Task: estimate the r2SCAN result for Ir₂Co₄Pt (100) (Imm2) (thickness t = 3.9 Å) (remark: doubtful).
Answer: work function 4.60 eV

Task: estimate the rev-vdW-DF2 result for a 2D sheet of TaSSe (R3m) (1L) (remark: doubtful).
Answer: work function 5.91 eV

Task: estimate the r2SCAN result for BaRh₂Ge₂ (101) (I4/mmm) (thickness t = 7.9 Å).
Answer: work function 3.91 eV

Q: What does optB88-vdW give for TiRh₃ (111) (Pm3̄m) (thickness t = 8.8 Å)?
A: The work function is 4.65 eV.